PbF3 (P42/m) by HSE06+D3 -> magnetic moment 0.0 μB/atom
Y2MnIr2 (Immm), elements: metals by DFT (r2SCAN) -> energy of the cheapest swap of two unlike atoms 1.34 eV